First-principles data

| Crystal | Symmetry | Functional | Remark | Formation energy per atom [eV/atom] |
|---|---|---|---|---|
| BiZnSbO | P4/nmm | LAK | doubtful: it includes the strain energy of another functional's geometry | -0.46 |
| Ca2Hf2Ni11Pd | I4/mmm | DFT (LDA) | doubtful: it includes the strain energy of another functional's geometry | -0.18 |